## Fe2PtGa [P4/mmm]
r2SCAN results
permittivity at 633 nm (ε1): -5.4
permittivity at 633 nm (ε2): 20

## Ba3Cu4P4 [P-3m1]
r2SCAN results
permittivity at 633 nm (ε1): 4.8
permittivity at 633 nm (ε2): 7.1

## La3 Pd12 Sn1 [P4/mmm]
r2SCAN results
permittivity at 633 nm (ε1): 8.6
permittivity at 633 nm (ε2): 20

## Ca3 Ni1 P4 [Immm]
r2SCAN results
permittivity at 633 nm (ε1): 4.9
permittivity at 633 nm (ε2): 6.2